When the N_S defect in Rb2TaSCl5 (No. 107) (substituted fraction x = 1/4) is calculated with HISS, the calculated energy separation between the highest filled and lowest empty states is 2.677 eV, the net spin magnetisation per cell is 1 μB and the largest atomic spin magnetic moment is 0.719 μB.
When rock-salt SnTe (No. 225) is calculated with HSE06, the calculated energy separation between the highest filled and lowest empty states is 0.131 eV.
We ran BEEF-vdW on In4AlSb5 (No. 82) and found that its calculated energy separation between the highest filled and lowest empty states is 0.000 eV.
We ran r²SCAN on the Sr_Ba defect in Ba3Ru4Ga4 (No. 217) (with 16.7% strontium) and found that its calculated energy separation between the highest filled and lowest empty states is 0.000 eV.
When the neutral V_S defect in Y2SSeH2 (No. 164) (24 atoms per supercell) is calculated with HSE06, the calculated energy separation between the highest filled and lowest empty states is 1.238 eV.
When a neutral As vacancy (site 2 of 4) in Ga3PAs2 (Pm) (24-atom cell) is calculated with PBEsol+D3(BJ), the calculated energy separation between the highest filled and lowest empty states is 0.000 eV.
When the Au_Hg defect in HgAlSCl (No. 156) (substituted fraction x = 1/9) is calculated with HSE06+D3(BJ), the calculated energy separation between the highest filled and lowest empty states is 0.000 eV.
We ran GW (G0W0@r²SCAN) on the neutral Li_Te defect in Li3HTeO4 (No. 11) (36 atoms per supercell) and found that its calculated energy separation between the highest filled and lowest empty states is 3.699 eV.
We ran HSE12s on the Pb_Al defect (site 2 of 2) in Ga3AlAs4 (No. 160) (substituted fraction x = 1/6) and found that its calculated energy separation between the highest filled and lowest empty states is 0.000 eV.
When stannite Cu2ZnGeSe4 (I-42m) is calculated with HSE06, the calculated energy separation between the highest filled and lowest empty states is 0.830 eV.
We ran rev-vdW-DF2 on the Bi_Ge defect in ZrGeSiN4 (No. 24) (substituted fraction x = 1/4) and found that its calculated energy separation between the highest filled and lowest empty states is 0.000 eV.
When Al substituting for Ga in AgCd2GaS2Se2 (Pm) (1 in 4) is calculated with r²SCAN (remark: doubtful: the k-points may have missed a band edge, or a crossing of bands), the calculated energy separation between the highest filled and lowest empty states is 0.093 eV.